Relaxed structures from a DFT study of these cases, among others:
- a bilayer of ZrSSe (S-Zr-Se from the bottom) on GaSe in AbbA BaC stacking; sites lettered from the bottom, anions in capitals, strained to a common lattice
- a bilayer of ZrSSe (S-Zr-Se from the bottom) on GaSe in AbbA CbA stacking; sites lettered from the bottom, anions in capitals, strained to a common lattice
- a bilayer of ZrSSe (S-Zr-Se from the bottom) on GaSe midway between AbbA BaC and AbbA CbA stacking; sites lettered from the bottom, anions in capitals, strained to a common lattice
- a bilayer of ZrSSe (S-Zr-Se from the bottom) on GaSe in AbbA AcB stacking; sites lettered from the bottom, anions in capitals, strained to a common lattice
- a bilayer of ZrSSe (S-Zr-Se from the bottom) on GaSe sliding from AbbA BaC to AbbA CbA stacking; sites lettered from the bottom, anions in capitals, strained to a common lattice
- a bilayer of ZrSSe (S-Zr-Se from the bottom) on GaSe with its upper layer shifted 1/6 of the cell's long diagonal from AbbA AcB stacking; sites lettered from the bottom, anions in capitals, strained to a common lattice
- a bilayer of ZrSSe (S-Zr-Se from the bottom) on GaSe with its upper layer shifted 5/12 of the cell's long diagonal from AbbA AcB stacking; sites lettered from the bottom, anions in capitals, strained to a common lattice
- a bilayer of ZrSSe (S-Zr-Se from the bottom) on GaSe with its upper layer shifted 7/12 of the cell's long diagonal from AbbA AcB stacking; sites lettered from the bottom, anions in capitals, strained to a common lattice

They can include metastable forms, forms that only their symmetry keeps from distorting, and reference structures, such as a clean host or a free molecule. Many lattices were held, and may come from another functional.

A free-standing sheet (2 Ga, 1 S, 3 Se and 1 Zr atoms), relaxed in r2SCAN+rVV10:
7
Lattice="3.2411 -1.8713 0 3.2411 1.8713 0 0 0 25" pbc="T T F"
Se 0 0 6.752
Ga 2.161 0 7.918
Ga 2.161 0 10.351
Se 0 0 11.518
S 0 0 15.262
Zr 4.321 0 16.645
Se 2.161 0 18.261

A free-standing sheet (2 Ga, 1 S, 3 Se and 1 Zr atoms), relaxed in r2SCAN+rVV10 with the layers' lateral shift held:
7
Lattice="3.2411 -1.8713 0 3.2411 1.8713 0 0 0 25" pbc="T T F"
Se 0.009 0 6.867
Ga 2.17 0 8.034
Ga 2.154 0 10.466
Se 6.471 0 11.633
S 1.084 0 15.135
Zr 5.398 0 16.519
Se 3.241 0 18.135

A free-standing sheet (2 Ga, 1 S, 3 Se and 1 Zr atoms), relaxed in r2SCAN+rVV10:
7
Lattice="3.2411 -1.8713 0 3.2411 1.8713 0 0 0 25" pbc="T T F"
Se 0 0 7.029
Ga 2.161 0 8.196
Ga 2.161 0 10.628
Se 0 0 11.794
S 2.161 0 15.01
Zr 0 0 16.394
Se 4.321 0 18.009

A free-standing sheet (2 Ga, 1 S, 3 Se and 1 Zr atoms), relaxed in r2SCAN+rVV10 with the layers' lateral shift held:
7
Lattice="3.2411 -1.8713 0 3.2411 1.8713 0 0 0 25" pbc="T T F"
Se 6.479 0 7.002
Ga 2.158 0 8.168
Ga 2.164 0 10.6
Se 0.003 0 11.767
S 2.699 0 15.023
Zr 0.542 0 16.406
Se 4.861 0 18.022

A free-standing sheet (2 Ga, 1 S, 3 Se and 1 Zr atoms), relaxed in r2SCAN+rVV10 with the layers' lateral shift held:
7
Lattice="3.2411 -1.8713 0 3.2411 1.8713 0 0 0 25" pbc="T T F"
Se 0 0 6.993
Ga 2.161 0 8.159
Ga 2.161 0 10.592
Se 6.481 0 11.758
S 3.241 0 15.026
Zr 1.082 0 16.411
Se 5.401 0 18.026

A free-standing sheet (2 Ga, 1 S, 3 Se and 1 Zr atoms), relaxed in r2SCAN+rVV10 with the layers' lateral shift held:
7
Lattice="3.2411 -1.8713 0 3.2411 1.8713 0 0 0 25" pbc="T T F"
Se 0.004 0 7.028
Ga 2.165 0 8.195
Ga 2.158 0 10.627
Se 6.476 0 11.793
S 3.783 0 14.987
Zr 1.621 0 16.372
Se 5.94 0 17.987

A free-standing sheet (2 Ga, 1 S, 3 Se and 1 Zr atoms), relaxed in r2SCAN+rVV10:
7
Lattice="3.2411 -1.8713 0 3.2411 1.8713 0 0 0 25" pbc="T T F"
Se 0 0 7.068
Ga 2.161 0 8.235
Ga 2.161 0 10.667
Se 0 0 11.833
S 4.321 0 14.957
Zr 2.161 0 16.342
Se 0 0 17.958

A free-standing sheet (2 Ga, 1 S, 3 Se and 1 Zr atoms), relaxed in r2SCAN+rVV10 with the layers' lateral shift held:
7
Lattice="3.2411 -1.8713 0 3.2411 1.8713 0 0 0 25" pbc="T T F"
Se 6.473 0 6.876
Ga 2.152 0 8.043
Ga 2.167 0 10.475
Se 0.012 0 11.642
S 5.398 0 15.123
Zr 3.243 0 16.507
Se 1.082 0 18.123

A free-standing sheet (2 Ga, 1 S, 3 Se and 1 Zr atoms), relaxed in rev-vdW-DF2:
7
Lattice="3.2461 -1.8741 0 3.2461 1.8741 0 0 0 26" pbc="T T F"
Se 0 0 7.253
Ga 2.164 0 8.451
Ga 2.164 0 10.9
Se 0 0 12.1
S 0 0 15.733
Zr 4.328 0 17.115
Se 2.164 0 18.745

A free-standing sheet (2 Ga, 1 S, 3 Se and 1 Zr atoms), relaxed in rev-vdW-DF2 with the layers' lateral shift held:
7
Lattice="3.2461 -1.8741 0 3.2461 1.8741 0 0 0 26" pbc="T T F"
Se 0.011 0 7.357
Ga 2.175 0 8.555
Ga 2.155 0 11.005
Se 6.479 0 12.205
S 1.086 0 15.62
Zr 5.406 0 17.003
Se 3.247 0 18.633

A free-standing sheet (2 Ga, 1 S, 3 Se and 1 Zr atoms), relaxed in rev-vdW-DF2:
7
Lattice="3.2461 -1.8741 0 3.2461 1.8741 0 0 0 26" pbc="T T F"
Se 0 0 7.516
Ga 2.164 0 8.714
Ga 2.164 0 11.163
Se 0 0 12.363
S 2.164 0 15.5
Zr 0 0 16.883
Se 4.328 0 18.513

A free-standing sheet (2 Ga, 1 S, 3 Se and 1 Zr atoms), relaxed in rev-vdW-DF2 with the layers' lateral shift held:
7
Lattice="3.2461 -1.8741 0 3.2461 1.8741 0 0 0 26" pbc="T T F"
Se 6.488 0 7.484
Ga 2.16 0 8.682
Ga 2.168 0 11.132
Se 0.004 0 12.331
S 2.703 0 15.518
Zr 0.544 0 16.902
Se 4.868 0 18.531

A free-standing sheet (2 Ga, 1 S, 3 Se and 1 Zr atoms), relaxed in rev-vdW-DF2 with the layers' lateral shift held:
7
Lattice="3.2461 -1.8741 0 3.2461 1.8741 0 0 0 26" pbc="T T F"
Se 0.001 0 7.477
Ga 2.165 0 8.675
Ga 2.164 0 11.125
Se 6.49 0 12.325
S 3.246 0 15.518
Zr 1.084 0 16.902
Se 5.408 0 18.532

A free-standing sheet (2 Ga, 1 S, 3 Se and 1 Zr atoms), relaxed in rev-vdW-DF2 with the layers' lateral shift held:
7
Lattice="3.2461 -1.8741 0 3.2461 1.8741 0 0 0 26" pbc="T T F"
Se 0.007 0 7.521
Ga 2.17 0 8.719
Ga 2.16 0 11.168
Se 6.484 0 12.367
S 3.789 0 15.468
Zr 1.623 0 16.853
Se 5.949 0 18.483

A free-standing sheet (2 Ga, 1 S, 3 Se and 1 Zr atoms), relaxed in rev-vdW-DF2:
7
Lattice="3.2461 -1.8741 0 3.2461 1.8741 0 0 0 26" pbc="T T F"
Se 0 0 7.557
Ga 2.164 0 8.755
Ga 2.164 0 11.205
Se 0 0 12.403
S 4.328 0 15.443
Zr 2.164 0 16.829
Se 0 0 18.459

A free-standing sheet (2 Ga, 1 S, 3 Se and 1 Zr atoms), relaxed in rev-vdW-DF2 with the layers' lateral shift held:
7
Lattice="3.2461 -1.8741 0 3.2461 1.8741 0 0 0 26" pbc="T T F"
Se 6.48 0 7.371
Ga 2.152 0 8.569
Ga 2.174 0 11.018
Se 0.015 0 12.218
S 5.407 0 15.602
Zr 3.249 0 16.985
Se 1.083 0 18.615

A free-standing sheet (2 Ga, 1 S, 3 Se and 1 Zr atoms), relaxed in optB86b-vdW:
7
Lattice="3.24 -1.8706 0 3.24 1.8706 0 0 0 26" pbc="T T F"
Se 0 0 7.252
Ga 2.16 0 8.452
Ga 2.16 0 10.897
Se 0 0 12.098
S 0 0 15.726
Zr 4.32 0 17.113
Se 2.16 0 18.745

A free-standing sheet (2 Ga, 1 S, 3 Se and 1 Zr atoms), relaxed in optB86b-vdW with the layers' lateral shift held:
7
Lattice="3.24 -1.8706 0 3.24 1.8706 0 0 0 26" pbc="T T F"
Se 0.012 0 7.356
Ga 2.172 0 8.556
Ga 2.15 0 11.001
Se 6.466 0 12.203
S 1.084 0 15.614
Zr 5.396 0 17
Se 3.241 0 18.633

A free-standing sheet (2 Ga, 1 S, 3 Se and 1 Zr atoms), relaxed in optB86b-vdW:
7
Lattice="3.24 -1.8706 0 3.24 1.8706 0 0 0 26" pbc="T T F"
Se 0 0 7.514
Ga 2.16 0 8.714
Ga 2.16 0 11.159
Se 0 0 12.36
S 2.16 0 15.495
Zr 0 0 16.881
Se 4.32 0 18.513

A free-standing sheet (2 Ga, 1 S, 3 Se and 1 Zr atoms), relaxed in optB86b-vdW with the layers' lateral shift held:
7
Lattice="3.24 -1.8706 0 3.24 1.8706 0 0 0 26" pbc="T T F"
Se 6.476 0 7.482
Ga 2.156 0 8.681
Ga 2.164 0 11.127
Se 0.004 0 12.328
S 2.698 0 15.513
Zr 0.543 0 16.9
Se 4.859 0 18.533

A free-standing sheet (2 Ga, 1 S, 3 Se and 1 Zr atoms), relaxed in optB86b-vdW with the layers' lateral shift held:
7
Lattice="3.24 -1.8706 0 3.24 1.8706 0 0 0 26" pbc="T T F"
Se 0.001 0 7.475
Ga 2.161 0 8.675
Ga 2.16 0 11.12
Se 6.478 0 12.321
S 3.24 0 15.514
Zr 1.082 0 16.902
Se 5.398 0 18.534

A free-standing sheet (2 Ga, 1 S, 3 Se and 1 Zr atoms), relaxed in optB86b-vdW with the layers' lateral shift held:
7
Lattice="3.24 -1.8706 0 3.24 1.8706 0 0 0 26" pbc="T T F"
Se 0.007 0 7.517
Ga 2.166 0 8.717
Ga 2.155 0 11.162
Se 6.471 0 12.362
S 3.781 0 15.465
Zr 1.62 0 16.854
Se 5.938 0 18.486

A free-standing sheet (2 Ga, 1 S, 3 Se and 1 Zr atoms), relaxed in optB86b-vdW:
7
Lattice="3.24 -1.8706 0 3.24 1.8706 0 0 0 26" pbc="T T F"
Se 0 0 7.553
Ga 2.16 0 8.752
Ga 2.16 0 11.198
Se 0 0 12.398
S 4.32 0 15.441
Zr 2.16 0 16.831
Se 0 0 18.463

A free-standing sheet (2 Ga, 1 S, 3 Se and 1 Zr atoms), relaxed in optB86b-vdW with the layers' lateral shift held:
7
Lattice="3.24 -1.8706 0 3.24 1.8706 0 0 0 26" pbc="T T F"
Se 6.467 0 7.368
Ga 2.147 0 8.568
Ga 2.17 0 11.013
Se 0.016 0 12.214
S 5.396 0 15.598
Zr 3.242 0 16.985
Se 1.081 0 18.617

A free-standing sheet (2 Ga, 1 S, 3 Se and 1 Zr atoms), relaxed in LDA:
7
Lattice="3.1897 -1.8416 0 3.1897 1.8416 0 0 0 25" pbc="T T F"
Se 0 0 6.845
Ga 2.126 0 8.023
Ga 2.126 0 10.427
Se 0 0 11.607
S 0 0 15.145
Zr 4.253 0 16.522
Se 2.126 0 18.139

A free-standing sheet (2 Ga, 1 S, 3 Se and 1 Zr atoms), relaxed in LDA with the layers' lateral shift held:
7
Lattice="3.1897 -1.8416 0 3.1897 1.8416 0 0 0 25" pbc="T T F"
Se 0.008 0 6.954
Ga 2.135 0 8.132
Ga 2.12 0 10.535
Se 6.37 0 11.716
S 1.066 0 15.026
Zr 5.312 0 16.404
Se 3.191 0 18.021

A free-standing sheet (2 Ga, 1 S, 3 Se and 1 Zr atoms), relaxed in LDA:
7
Lattice="3.1897 -1.8416 0 3.1897 1.8416 0 0 0 25" pbc="T T F"
Se 0 0 7.114
Ga 2.126 0 8.292
Ga 2.126 0 10.696
Se 0 0 11.876
S 2.126 0 14.899
Zr 0 0 16.278
Se 4.253 0 17.894

A free-standing sheet (2 Ga, 1 S, 3 Se and 1 Zr atoms), relaxed in LDA with the layers' lateral shift held:
7
Lattice="3.1897 -1.8416 0 3.1897 1.8416 0 0 0 25" pbc="T T F"
Se 6.376 0 7.088
Ga 2.123 0 8.266
Ga 2.13 0 10.67
Se 0.003 0 11.85
S 2.657 0 14.91
Zr 0.535 0 16.289
Se 4.783 0 17.906

A free-standing sheet (2 Ga, 1 S, 3 Se and 1 Zr atoms), relaxed in LDA with the layers' lateral shift held:
7
Lattice="3.1897 -1.8416 0 3.1897 1.8416 0 0 0 25" pbc="T T F"
Se 0.001 0 7.084
Ga 2.127 0 8.262
Ga 2.127 0 10.665
Se 6.378 0 11.845
S 3.189 0 14.908
Zr 1.067 0 16.288
Se 5.313 0 17.905

A free-standing sheet (2 Ga, 1 S, 3 Se and 1 Zr atoms), relaxed in LDA with the layers' lateral shift held:
7
Lattice="3.1897 -1.8416 0 3.1897 1.8416 0 0 0 25" pbc="T T F"
Se 0.006 0 7.127
Ga 2.132 0 8.305
Ga 2.122 0 10.709
Se 6.372 0 11.889
S 3.722 0 14.856
Zr 1.596 0 16.238
Se 5.846 0 17.855

A free-standing sheet (2 Ga, 1 S, 3 Se and 1 Zr atoms), relaxed in LDA:
7
Lattice="3.1897 -1.8416 0 3.1897 1.8416 0 0 0 25" pbc="T T F"
Se 0 0 7.172
Ga 2.126 0 8.35
Ga 2.126 0 10.754
Se 0 0 11.933
S 4.253 0 14.819
Zr 2.126 0 16.203
Se 0 0 17.819

A free-standing sheet (2 Ga, 1 S, 3 Se and 1 Zr atoms), relaxed in LDA with the layers' lateral shift held:
7
Lattice="3.1897 -1.8416 0 3.1897 1.8416 0 0 0 25" pbc="T T F"
Se 6.37 0 6.966
Ga 2.118 0 8.144
Ga 2.134 0 10.548
Se 0.011 0 11.728
S 5.314 0 15.009
Zr 3.191 0 16.388
Se 1.064 0 18.004

A free-standing sheet (2 Ga, 1 S, 3 Se and 1 Zr atoms), relaxed in r2SCAN+rVV10 with the layers' lateral shift held:
7
Lattice="3.2411 -1.8713 0 3.2411 1.8713 0 0 0 25" pbc="T T F"
Se 3.241 1.861 6.944
Ga 2.16 -0.01 8.11
Ga 2.162 0.008 10.543
Se 3.241 -1.859 11.709
S 3.241 0.464 15.069
Zr 1.082 0.47 16.453
Se 5.401 0.469 18.069
